Calculated properties

step in which adsorbed CH3C(C)CHCCH3 and adsorbed O react to give adsorbed CH3C(C)CHCCH2 and adsorbed OH on Ru(0001)
functional: rev-vdW-DF2
remark: this method missed its lab check
barrier height from the separately adsorbed reactants: 1.40 eV

the reaction CHC(O)O* + O* → CC(O)O* + OH* on Mo(110)
functional: RPBE//rev-vdW-DF2
barrier height from the separately adsorbed reactants: 1.64 eV